DFT results

| Crystal | System | Theory | Remark | Gallium-71 quadrupolar coupling C_Q [MHz] |
|---|---|---|---|---|
| amorphous mixed oxide of indium, gallium and zinc in the atomic proportions 1:3:2 | Ga atom (bonded to 4 O at 1.81 to 1.89 Å), defect-free, quenched sample 5 | LAK on r2SCAN geometries | such values missed their lab check; a learned potential made the glass | 21.0 |
| amorphous mixed oxide of indium, gallium and zinc in the atomic proportions 4:2:3 | Ga atom (bonded to 4 O at 1.80 to 1.91 Å), defect-free, quenched sample 6 | LAK on r2SCAN geometries | such values missed their lab check; a learned potential made the glass | -18.0 |